Computed values

With r2SCAN+rVV10, we obtain for one N2 molecule in MgAl$_2$O$_4$ (amorphous) (static, min.-energy site, 1 cell, d(center–nearest atom) = 2.23 Å in pristine glass, min. contact d(N···O) = 2.39 Å) (remark: a learned potential made the glass; bonds of the glass change) a harmonic vibrational frequency of the guest's highest mode with the glass atoms frozen of 2410 1/cm, a 2nd highest harmonic eigenfrequency of the guest with the glass immobilised of 380 1/cm, a guest harm. vib. freq. (3rd highest, glass fixed) of 300 1/cm, a guest harm. vib. freq. (4th highest, glass fixed) of 290 1/cm, a guest harm. vib. freq. (5th highest, glass fixed) of 240 1/cm and a guest harm. vib. freq. (6th highest, glass fixed) of 180 1/cm.
Calculations on a surface Ni atom (bonded to H and 4 Si, and to Si of the adsorbate; 0.1 Å above the adsorbate-free surface's top heavy atom) beside intact adsorbed SiH2(NHtBu)2 on clean (010) face of orthorhombic NiSi (Pnma, shortest axis b) (surface coverage 0.44 nm⁻²) with RPBE ΔSCF on r2SCAN+rVV10 geometries (remark: its lab check passed, but had no case like this; the thin slab distorts; the surface is metastable, as it has a lower form) yield a Ni 2p3/2 binding energy shift relative to the substrate peak of -0.22 eV.
Calculations on Zr diffusing by the vacancy mechanism in Ti$_2$N [P4$_2$/mnm] (replacing titanium, with a titanium-site vacancy as its partner) with r2SCAN yield a transition-state zirconium magnetic moment of 0 μ_B, a relaxation volume at the saddle point of 3.9 Å3 and a closest Zr-N contact in the saddle-point configuration of 2.12 Å.
Calculations on bcc W Σ3 (112)[1-10] symmetric tilt grain boundary containing Zr solute (Γ = 1/0.74 atoms/nm²) with PBEsol (remark: the same calculation in r2SCAN missed its lab check) yield a minimum segregation energy over all sites, relative to a substitutional site in bulk W (negative if bound) of -0.02 eV.
With RPBE//r2SCAN+rVV10, we obtain for the reaction Ga(tfac)3* → Ga vacancy + Ga(tfac)3(g) (tfac = trifluoroacetylacetonate) at a top Ga atom (originally bonded to 3 F and 2 O) on fluorinated β-phase Ga$_2$O$_3$(010) with 11.6 F per square nanometre (simulation cell with a 1.37 nm² cross-section parallel to the surface) (remark: not checked against measurements; a state may be metastable; crowded by its periodic images; the surface is metastable, as it has a lower form) an E$_{des}$(etch product) of -0.40 eV.
With HSE06, we obtain for substitutional Ag on the Si site in β-Si$_3$N$_4$ (charge +1, spin 2, about Cs symmetry, nucleus: N with 2 Si at 1.76 Å and 1 Ag at 2.03 Å, with the most spin) (remark: the ground state is unsure) a ¹⁴N Fermi contact hyperfine constant of 14.9 MHz, a nitrogen-14 anisotropic hyperfine parameter (A∥ − a)/2 of 7.09 MHz, a C$_Q$(¹⁴N) of 2.96 MHz, a quadrupolar asymmetry parameter η$_Q$ of 0.25, a Voronoi spin population of the atom of 0.928 electrons and a s-orbital spin population in the atom's PAW sphere of 0.032 electrons.
With PBEsol on HSE06 geometries, we obtain for substitutional Zr on the Hf site neighboring substitutional F on the O site in monoclinic HfO$_2$ [P2$_1$/c] (charge 0, spin 1/2, on the O site with 3 Hf at a mean 2.08 Å, about C1 symmetry, nucleus: Hf with 7 O at 2.05 to 2.28 Å, 3.57 Å from the atom with the most spin) a Voronoi spin population of the atom of 0.019 electrons.
Calculations on the reaction Al(iPr-amd)(C2H5)* → Al(iPr-amd)* + C2H5* on Al/Cu-terminated θ-CuAl2(101) (iPr-amd: N,N'-diisopropylacetamidinate) with rev-vdW-DF2 yield a r(Al···C) of the scissile bond in the transition structure of 2.75 Å, an imaginary frequency of the transition state (magnitude, rigid slab) of 71 1/cm, a Q$_{ads}$^TS (Bader, net) of 0.28 e and a ΔZPE‡ (forward) of -0.01 eV.
Calculations on a surface Al atom (bonded to 5 O, and to O of the adsorbate; 1.9 Å below the adsorbate-free surface's top heavy atom) beside intact adsorbed Hf(OEt)4 on amorphous Al$_2$O$_3$ surface at a coverage of 7.2 OH per nm² (surface coverage 0.45 nm⁻²) with r2SCAN ΔSCF on r2SCAN+rVV10 geometries (remark: its lab check passed, but had no case like this; one small patch, and a learned potential made the glass; the surface is metastable, as it has a lower form; its calibration, in a metal, may not carry over; a bond of the surface opens) yield an E$_B$(Al 2p3/2) (adsorbate-free surface E$_{vac}$ = 0, calibrated to one experimental line) of 79.38 eV.
With r2SCAN+rVV10, we obtain for the reaction NH3(g) + C2H5* → NH2* + C2H6(g) (exchange with a surface group; the molecule's H atom bonds to the surface group's C atom, and the rest of the molecule stays on the surface) at a surface Al atom on H-passivated AlN(0001), except at the reaction site (3/4 ML H, with an H-terminated Al neighbour, 1.00 nm² supercell) (remark: not checked against measurements; a higher saddle may lie on the way; the barrier may be largely the molecule's release from another site) an activation barrier relative to the adsorbed state of 1.42 eV, a ΔE‡ measured from the infinitely separated reactants of -1.13 eV and a reverse activation energy from the adsorbed products of 0.94 eV.
Calculations on a C atom (in a molecule with no bond to the surface; bonded to 3 H and Si; one of 3 alike) of intact adsorbed SiMe3(OMe) on OH-terminated α-cristobalite SiO$_2$(101) bearing 4.9 single Si–OH groups per square nanometer (surface coverage 0.61 nm⁻²) with r2SCAN ΔSCF on r2SCAN+rVV10 geometries (remark: not checked against measurements) yield a C 1s CLS relative to the C bound to 3 H and Si in gas-phase SiMe3(OMe) of -0.03 eV.
Calculations on N on C's site next to a vacancy of C in 4H-SiC [P63mc] (on the hexagonal site of C and the quasi-cubic site of C, net spin 0 μB at charge +3 and 1 μB at charge +2, in a metastable form at charge +2) with r2SCAN + one-dimensional multiphonon theory with HSE06 coupling (remark: the pair isn't bound at some charges; from an extrapolated curve; other routes probably dominate; such values missed their lab check badly, and real capture can be far faster) yield an electron capture cross-section σ$_n$ at 300 K via direct multiphonon emission, defect charge q = +3 before capture of 3.8e-21 cm².